According to r²SCAN, Hf3AuN (Cmcm) has a density of 14.78 g/cm³, an energy above competing phases of -63 meV/atom, a cohesive energy of 6.63 eV/atom and a states at Fermi level of 0.53 per eV per atom. According to r²SCAN, a (110) slab of Cd7Be8SrSi16As32 (#82) (remark: may be polar) has a surface energy of 0.65 J/m². According to TASK, GaAl4Sb5 (Imm2) has a computed excess of the least direct gap over the band gap in TASK of 0.33 eV. According to r2SCAN+rVV10, LiSrIn4 (Cmcm) has a bulk modulus of 39 GPa. At the GGA-PBEsol level, Cu2Pd3Ba (#191) shows an energy of formation of -0.34 eV per atom. According to r²SCAN, Pt7Mn3 (#12) has a computed band gap of 0.00 eV. According to BEEF-vdW, on RPBE's structures, a (001) slab of C11b PdZr2 has an adsorption energy of H by BEEF-vdW of -0.62 eV. At the r²SCAN level, a (010) slab of ZnHg2S3 (#36) (remark: on (010), nearest to Hg and S) shows a barrier to splitting gaseous H2 in r2SCAN of 1 eV, a transition-state energy for splitting H2 in r2SCAN of 1.00 eV and an energy of H2's fragments side by side in r2SCAN of 0.15 eV. At the r²SCAN level, SnFe3 (#59) shows a density of 8.39 g/cm³, an energy above competing phases of 119 meV/atom, a cohesive energy of 4.18 eV/atom and a states at Fermi level of 0.49 per eV per atom. According to a learned potential, at 300 K with vibrations, on a structure that the potential relaxed and DFT didn't, PtMo24W7 (#225) has a volume at 300 K with vibrations by a learned potential of 15.64 Å³ per atom. At the r²SCAN level, hexagonal lithium cadmium borate shows an energy of a vacancy of O in a face of 3.55 eV. At the r²SCAN level, a (0001) slab of hexagonal Mn3Ge (#194) (remark: on (0001), next to Mn) shows a barrier to splitting gaseous H2O in r2SCAN of 0.17 eV, a barrier to splitting adsorbed H2O in r2SCAN of 0.53 eV, a transition-state energy for splitting H2O in r2SCAN of 0.17 eV and an energy of H2O's fragments side by side in r2SCAN of -1.63 eV. According to DD-RSH-CAM, as a correction to r2SCAN+rVV10, a (10-12) slab of AgHoSeS (#156) (remark: 4f levels left out) has an ionisation energy by DD-RSH-CAM of 6.08 eV and an electron affinity by DD-RSH-CAM of 2.94 eV. At the HSE level, GaLaGe2O7 (#14) shows a computed least direct gap of 5.16 eV, a computed band gap with spin-orbit coupling of 4.97 eV, a density of 5.50 g/cm³ and an energy above competing phases of -6 meV/atom. According to r²SCAN, IrFe3Nb2 (#194) (without spin polarization) has a volume of 13.3 Å³ per atom. According to r2SCAN+U, spinel magnesium ferrite has a net moment of 0.00 μB per atom. When MgFe2O4 (Fd-3m) is measured, the saturation moment per atom is 0.157 μB (spinel, extrapolated to 0 K).